formula & space group & theory & result \\
\hline
GaZnNa2F8 & Cmmm & DFT-r2SCAN & b-axis hole effective mass 9.3 m_e; effective hole mass along the crystallographic c axis 14 m_e; m*_h,a 22 m_e \\
Sn2ScRbF8 & P-1 & DFT-r2SCAN & hole effective mass at 3 degrees from the crystallographic c direction 0.67 m_e; hole effective mass at 15° from the a axis 2.4 m_e; effective mass of holes at 14° to the ac-plane normal 4.4 m_e \\
Bi2Ge3S6 & C2/m & DFT-r2SCAN & effective hole mass m_h parallel to [101] 0.31 m_e; b-axis hole effective mass 0.54 m_e; hole effective mass at 22° from [10−1] 0.85 m_e \\
WGdSr2O6 & C2/m & r2SCAN+U & hole effective mass at 3 degrees from the crystallographic c direction 3.1 m_e; b-axis hole effective mass 3.2 m_e; valence-band hole effective mass at an angle of 3° to the reciprocal axis a* 30 m_e \\
OsLi2RbCl8 & P-1 & r2SCAN+rVV10 & b-axis hole effective mass 2.8 m_e \\
ZrRbFr2OF5 & I4mm & DFT-r2SCAN & effective hole mass parallel to the ab plane 6.1 m_e; effective hole mass along the crystallographic c axis 4.3 m_e \\
GdAu2S4O16 & C2/m & DFT-r2SCAN & b-axis hole effective mass 2.9 m_e; hole effective mass at 10° from [101] 3.2 m_e; hole effective mass at 8° from [10−1] 35 m_e \\
Cs2PbS2O8 & R-3m & DFT-r2SCAN & effective hole mass parallel to the ab plane 2.2 m_e \\